DFT results

According to RPBE//r2SCAN+rVV10, the removal of one surface atom as AlCl(g) on Al(100) slab, initially bare, with Cl surface coverage of 0.8 atoms per square nanometre (1.27 nm² cell) (remark: not checked against measurements; an upper bound) has a removal energy (at the easiest site found, with any ligands taken from the surface) of 1.57 eV. According to harmonic transition-state theory on optB88-vdW//rev-vdW-DF2, the surface reaction cyclo[C(C(CH)(CH3))CHCHC(CH3)CHCH](a) → cyclo[C(C(C)(CH3))CHCHC(CH3)CHCH](a) + H(a) on the Ru(0001) facet (remark: the same calculation in rev-vdW-DF2 missed its lab check on barriers) has a log10 of the forward rate constant in s⁻¹ (200 °C) of 9.9, a log10 of the forward rate constant in s⁻¹ (300 °C) of 10.5, a log10 of the forward rate constant in s⁻¹ (400 °C) of 10.9 and a log10 of the backward rate constant in s⁻¹ (300 °C, per site at unit coverages) of 8.0. According to transition-state theory on r2SCAN+rVV10, the reaction O-[C3H9Si]* + HfCl4 → O-HfCl3* + [C3H9Si]Cl at a full inhibitor layer of (dimethylamino)trimethylsilane (bound by SiMe3(NMe2) + H* → SiC3H9* + C2H7N; 2.5 per nm²) on a-HfO2 (6.7 OH/nm²) (1.19 nm² cell, gas at 10 Pa) (remark: not checked against measurements; one patch of a glass that a learned potential made; with estimated vibrations) has a log10 of the prefactor of the reaction from the adsorbed state in s⁻¹ (250 °C) of 13.5 and a log10 of the rate constant of the reaction from the adsorbed state in s⁻¹ (250 °C) of 1.5. At the r²SCAN level, a Zn atom (bonded to 4 O; to 5 O without the defect; 2.33 Å from the defect) at an O vacancy holding two H (charge +2; as one H on metal and a hydroxyl; the missing O was bonded to 2 In and 2 Zn; nearest metals In at 1.9 Å, In at 2.1 Å, Zn at 2.4 Å, Zn at 3.1 Å and Ga at 3.6 Å) in amorphous InGaZnO4 of low density (5.53 g/cm³) (remark: not checked against measurements; a learned potential made the glass; without the cell's charged background, about 0.2 eV higher per unit of positive charge; with the core hole its sign may differ) shows an initial-state Zn 1s binding-energy shift (relative to its element's mean in the defect-free film) of 0.32 eV and an initial-state Zn 1s binding-energy shift (relative to the same atom without the defect) of 0.58 eV. At the harmonic transition-state theory on optB88-vdW//rev-vdW-DF2 level, splitting of chemisorbed CH2CHC into adsorbed CHCHC and a hydrogen adatom on Si-terminated MoSi2(112) with the tetragonal structure (remark: the same calculation in rev-vdW-DF2 missed its lab check on barriers) shows a log10 of the forward rate constant in s⁻¹ (200 °C) of -1.4, a log10 of the forward rate constant in s⁻¹ (300 °C) of 1.2, a log10 of the forward rate constant in s⁻¹ (400 °C) of 3.0 and a log10 of the backward rate constant in s⁻¹ (300 °C, per site at unit coverages) of 0.5. At the PBE0-D3(BJ)//ωB97X-D3(BJ) level, the loss of C6H6 from W(C6H6)(CO)2 to give W(CO)2 in the gas phase (remark: not checked against measurements) shows a bond dissociation energy at 0 K of 3.50 eV. At the r²SCAN level, interstitial O in V [Im-3m] (most stable site, O next to 6 V, O taken from O2 gas) (remark: this method missed its lab check on heats of solution; run without spin, though r2SCAN would give the crystal moments) shows a solution energy (without zero-point energy) of -4.79 eV and a solution energy (with zero-point energy) of -4.75 eV. According to r2SCAN+rVV10 with HSE06 band edges, Ti on the Mo site in 2H-molybdenum diselenide (remark: less sure for a partly filled d or f shell; a lower state may be missing; this method missed its lab check) has a transition level above valence band (0/-1) of 0.34 eV and a transition level below conduction band (0/-1) of 1.05 eV.